{"formula": "FeBr3", "sg": "R-3", "xc": "r2SCAN+U+rVV10", "highest lattice vibrational frequency [cm^-1]": 269, "frequency of the highest longitudinal optical (LO) mode at the Γ point [cm^-1]": 265, "⟨ω_ph⟩ [cm^-1]": 129, "Debye characteristic temperature from the first moment of the phonon spectrum [K]": 248, "width of the widest forbidden frequency range between phonon bands [cm^-1]": 18, "zero-point vibrational energy [meV atom⁻¹]": 24.0}